Calculated properties

Q: What does r2SCAN+rVV10 give for Sr3CTe (Pm-3m)?
A: The volume is 30 Å³/atom.

Task: estimate the DFT (PBE) result for Hf₆O₉N₂ (Cm).
Answer: volume 12 Å³/atom

Task: estimate the DFT (r2SCAN) result for BaRh2Pb2 (I4/mmm).
Answer: volume 26 Å³/atom

Q: What does DFT (PBEsol) give for CsMoCl₆ (R-3m)?
A: The volume is 29 Å³/atom.